compound & case & method & effective number of nearest neighbors of Hf & mean bond distance of Hf to its bonded neighbours [angstrom] & effective number of nearest neighbors of Zr & mean bond distance of Zr to its bonded neighbours [angstrom] & effective number of nearest neighbors of O & mean bond distance of O to its bonded neighbours [angstrom] \\
\hline
monoclinic Hf0.5Zr0.5O2 (P21/c) & epitaxially strained to the (011) plane of the polar phase at 0% biaxial strain, in its own lowest-energy orientation, single Hf16Zr16O64 SQS & r²SCAN+rVV10 & 6.3 & 2.134 & 6.3 & 2.148 & 3.2 & 2.145 \\